Within HISS, one Cl atom replacing one O atom in amorphous In-Ga oxide (In:Ga atomic ratio 2:1) (averaged over sites) (remark: a learned potential made the glass; not checked against measurements; only 4 of 8 sites gave a value; the sites that gave a value needn't be typical; some of the neutral vacancies are shallow in r2SCAN, and may ionise in a larger cell) is found to have a Fermi level, counted upwards from the conduction band minimum, at which the ion takes two electrons and parts into a neutral O vacancy and a distant ion (charge +1) of 0.44 eV.
N on O's site in HfO2 (space group Pca21) (on the O site with 3 Hf neighbours at a mean 2.10 Å, net spin 1 μB at charge 0 and 0 μB at charge -1, in a metastable form at charge -1) was studied in DD-r2SCAN (remark: such values missed their lab check), where its PL FWHM (0 K, electron capture, initial charge 0) equals 0.53 eV and its luminescence band width at 0 K for capture of a hole by the defect with charge -1 equals 0.54 eV.
Al$_{2}$SiO$_{5}$/GaN(0001) interface with a nearby nitrogen vacancy (interface 2: N-polar GaN(000-1) against Al$_{2}$SiO$_{5}$, site 0.8 Å into GaN with 3 Ga and 1 Si neighbours) was studied in DFT (r2SCAN) (remark: one site in one model; a metastable level in HSE06; includes a wider rearrangement of the stack; the same calculation in HSE06 missed its lab check), where its Fermi level position above the GaN VBM where the stable charge state changes between +3 and +2 equals 0.19 eV and its Fermi level position above the GaN VBM where the stable charge state changes between +2 and +1 equals 0.16 eV.
An O atom (of a hydroxyl; neighbours Ga at 1.91 Å (which has 4 O), Ga at 2.05 Å (6 O), Ga at 2.30 Å (6 O); H at 0.976 Å; 0.98 Å from the defect) at interstitial H (charge +1; as a hydroxyl; nearest metals Ga at 2.3 Å, Ga at 2.4 Å, Ga at 2.7 Å, Ga at 2.7 Å and Ga at 3.0 Å) in amorphous Ga2O3 (1 eV broadening, energy scale calibrated to ZnO's measured peak) was studied in r2SCAN with a full core hole (remark: such values missed their lab check; a learned potential made the glass), where its O K-edge XANES onset energy at σ = 0.25 Mb equals 534.49 eV, its O K-edge absorption centroid position in the 528–548 eV window equals 539.71 eV, its energy of the 1st of 2 peaks in the oxygen K-edge X-ray absorption spectrum equals 536.3 eV and its photon energy of O K-edge absorption peak 2 of 2 equals 540.9 eV.